r²SCAN on r²SCAN+rVV10 geometries gives a surface Zr atom (bonded to 6 O, and to C of the adsorbate; 1.6 Å below the adsorbate-free surface's top heavy atom) beside the adsorbed product of the step OH* + aniline → NHPh* + H2O on hydroxylated monoclinic ZrO2(-111), with 4.5 bridging OH per nm² (coverage 0.75 per nm²) (remark: the product may have lower forms) a ground-state QTAIM charge of Zr of 2.62 e and a final-state partial charge on Zr from Bader analysis, including the charge of the core hole of 2.65 e. r2SCAN gives Al on Zr's site next to a vacancy of O in HfZrO4 [Pc] (polar orthorhombic phase, Hf and Zr in alternate (001) planes, charge -1, on the O site with 2 Hf at 2.12 to 2.24 Å and 2 Zr at 2.15 to 2.26 Å, atom: Zr with 6 O at 2.06 to 2.27 Å, 2.1 Å from the defect) (remark: the vacancy's electrons may be shared out unevenly) a Zr Bader charge q (ground state) of 2.09 e and a defect-induced change in the Bader charge on zirconium of -0.58 e. r2SCAN predicts that a vacancy of Si in ZrSiO4 [I41/amd] (charge -4, atom: Zr with 8 O at 2.01 to 2.60 Å, 2.7 Å from the defect) has a Zr Bader charge q (ground state) of 2.71 e and a defect-induced change in the Bader charge on zirconium of -0.04 e. r²SCAN+rVV10 predicts that one Zr atom on free-standing monolayer 1T-SnS2 with one S vacancy in the upper face (where it lands from below) has a Bader charge of Zr of 1.82 e, a Hirshfeld magnetic moment of Zr of 0.00 μ_B, a M_tot of 0 μ_B, a shortest Zr-S distance of 2.39 Å and a shortest Zr-Sn distance of 2.85 Å.